Calculated properties

* Pt9Zn2Sn (P4/mmm), neutral C interstitial, 24-atom cell, from the pure elements: hybrid DFT (HSE06) (remark: doubtful: it includes the strain energy of another functional's geometry) defect formation enthalpy ΔHf 2.35 eV
* ScTi₅Co₆ (Immm), neutral Co-on-Ti antisite (Co_Ti) (site 2 of 3), 24-atom cell, chemical potentials of the pure elements: SevenNet-l3i5 (machine-learned potential) defect formation enthalpy ΔHf 0.85 eV
* ZrMoN2 (R-3), neutral Zr vacancy (site 2 of 2), 48-atom cell, from the pure elements: DFT (LDA) (remark: doubtful: it includes the strain energy of another functional's geometry) defect formation enthalpy ΔHf 5.36 eV
* Rh₃Pt₅ (C2), neutral Rh vacancy (V_Rh) (next to 8 Pt and 4 Rh), rhodium-rich, 32 atoms/cell: hybrid DFT (HSE06) (remark: doubtful: it includes the strain energy of another functional's geometry) defect formation enthalpy ΔHf 0.86 eV
* TaFe₂Al (P4/mmm), neutral Ta vacancy (V_Ta), 32-atom cell, chemical potentials of the pure elements: r²SCAN+rVV10 defect formation enthalpy ΔHf 4.79 eV
* beta-CoSO₄, neutral O vacancy (V_O) (1-fold site), 48-atom cell, chemical potentials of the pure elements: DFT (r2SCAN) (remark: not the ground state) defect formation enthalpy ΔHf 3.06 eV
* TlCdCrCl6 (P312), neutral Cl vacancy, 27-atom cell, from the pure elements: DFT-PBEsol defect formation enthalpy ΔHf 2.32 eV
* ScIn₄GaN₆ (Cm), neutral In vacancy (V_In) (site 1 of 4), 36-atom cell, chemical potentials of the pure elements: r²SCAN+D3(BJ) (remark: doubtful: it includes the strain energy of another functional's geometry) defect formation enthalpy ΔHf 6.56 eV
* Ti₃CS (Cmcm), neutral C vacancy (V_C), 30-atom cell, chemical potentials of the pure elements: DFT (r2SCAN) defect formation enthalpy ΔHf 2.52 eV
* K₂CdAsH (P2₁/m), neutral H vacancy (V_H), 30-atom cell, chemical potentials of the pure elements: MACE-MPA-0 (machine-learned potential) defect formation enthalpy ΔHf 0.62 eV
* MgZn₇S₄Se₄ (P1), neutral Zn vacancy (V_Zn) (site 4 of 7), 32-atom cell, chemical potentials of the pure elements: SevenNet-l3i5+D3(BJ) (machine-learned potential) defect formation enthalpy ΔHf 3.15 eV
* ordered GaAs₀.₇₅Sb₀.₂₅ (Pmm2), neutral As vacancy (V_As) (site 1 of 2), 32-atom cell, chemical potentials of the pure elements: hybrid DFT (HSE06) (remark: doubtful: it includes the strain energy of another functional's geometry) defect formation enthalpy ΔHf 3.75 eV
* Au₇AgGa₂Sb₂ (I4/mmm), neutral Au vacancy (V_Au) (10-fold site), 24-atom cell, chemical potentials of the pure elements: SCAN (remark: doubtful: it includes the strain energy of another functional's geometry) defect formation enthalpy ΔHf 0.71 eV
* CaYPd6 (P-6m2), neutral Pd vacancy (site 1 of 2), 24-atom cell, from the pure elements: SCAN+rVV10 (remark: doubtful: it includes the strain energy of another functional's geometry) defect formation enthalpy ΔHf 1.23 eV
* InGa₂N₂As (Imm2), neutral Ga vacancy (V_Ga) (next to 2 N), 30-atom cell, chemical potentials of the pure elements: r²SCAN+SOC (remark: doubtful: it includes the strain energy of another functional's geometry) defect formation enthalpy ΔHf 0.67 eV
* Pd₆CuBi (P4/mmm), neutral Pd-on-Bi antisite (Pd_Bi), 32-atom cell, chemical potentials of the pure elements: hybrid DFT (HSE06) (remark: doubtful: it includes the strain energy of another functional's geometry) defect formation enthalpy ΔHf 1.47 eV
* Sc₄Ru₃Pd (P4/mmm), neutral Ru vacancy (V_Ru) (site 1 of 3), 32-atom cell, chemical potentials of the pure elements: PET-OMAD-S (machine-learned potential) defect formation enthalpy ΔHf 1.64 eV
* HfTiGe₂O₈ (Cm), neutral Ti-on-Ge antisite (Ti_Ge) (site 2 of 2), 36-atom cell, chemical potentials of the pure elements: r²SCAN+rVV10 defect formation enthalpy ΔHf -4.72 eV
* InAl₃B₂P₆ (P1), neutral Al vacancy (V_Al) (site 2 of 3), 24-atom cell, chemical potentials of the pure elements: DFT-PBEsol (remark: doubtful: the cell, or its vacuum, may be too small for this result) defect formation enthalpy ΔHf 2.62 eV
* Rb₂LiTiCl₆ (P3̄m1), neutral interstitial Rb (Rbᵢ), 30-atom cell, chemical potentials of the pure elements: BEEF-vdW (remark: doubtful: it includes the strain energy of another functional's geometry) defect formation enthalpy ΔHf 0.19 eV
* B₇P₄AsSb₂ (Cm), neutral Li at an interstitial site (Liᵢ), 42-atom cell, chemical potentials of the pure elements: hybrid DFT (HSE06) (remark: doubtful: it includes the strain energy of another functional's geometry) defect formation enthalpy ΔHf 1.64 eV
* VCuGa₂ (P4/mmm), neutral vanadium-on-Cu antisite, 32-atom cell, chemical potentials of the pure elements: DFT-PBEsol defect formation enthalpy ΔHf 0.57 eV
* Ca3UO6 (R-3), neutral H interstitial, 40-atom cell, from the pure elements: MACE-MPA-0 (machine-learned potential) defect formation enthalpy ΔHf -0.36 eV
* Zr₅TiN₆ (P3̄m1), neutral N vacancy (V_N) (site 1 of 3), 36-atom cell, chemical potentials of the pure elements: DFT (r2SCAN) defect formation enthalpy ΔHf 3.55 eV